Calculated properties

Q: What does PBE0-D3(BJ) give for the gas-phase reaction SeHI → SeH + I?
A: The Se-I internuclear distance to the outgoing ligand in the undissociated reactant is 2.505 Å, the sum of Wiberg-Mayer bond orders to the leaving ligand is 1.01, the relaxed force constant of the dissociating bond is 197 N/m, the q_Bader(leaving ligand) in the reactant is -0.03 e and the vertical electronic dissociation energy (unrelaxed fragments) is 218 kJ mol⁻¹.